DFT results

At the r²SCAN level, RuCo2Si6 in P-3m1 (at 5 GPa) shows a calculated energy band gap of 0.00 eV.
At the r²SCAN level, monoclinic Al8C3Sn3 in C2/m (at a pressure of 5 GPa) shows a calculated energy band gap of 0.00 eV.
At the PBE+D3(BJ) level, monoclinic Ga3PAs2 in Cm (Imm2 ordering) shows a calculated energy band gap of 0.90 eV.
At the PBE+D3(BJ) level, monoclinic WMo2VTe8 in Pm (-0.5% equibiaxial strain in (001)) shows a calculated energy band gap of 0.00 eV.
According to HSE06@PBE, monoclinic Si5GeN8 in Pm (+3% equibiaxial strain in (001)) has a calculated energy band gap of 5.04 eV.
At the GGA-PBEsol level, hexagonal AlB2N3 in P6_3mc (+1% equibiaxial strain in (0001)) shows a calculated energy band gap of 3.78 eV.
At the HSE06 level, monoclinic Ga8PAs7 in Pm shows a calculated energy band gap of 1.19 eV.
At the LDA level, hexagonal NaSb3O9 in P6/mmm (+2% equibiaxial strain in (0001)) shows a calculated energy band gap of 0.00 eV.